According to r²SCAN on r²SCAN+rVV10 geometries, a surface W atom (bonded to H and 10 W; level with the adsorbate-free surface's top heavy atom; one of 2 alike) beside intact adsorbed Ti(NMe2)4 on adsorbate-free W(110) (coverage 0.88 per nm²) (remark: at best metastable, as a reacted form is lower) has a W Bader charge (ground state) of 0.00 e and a Bader charge of W with the core hole (hole charge included) of -0.58 e.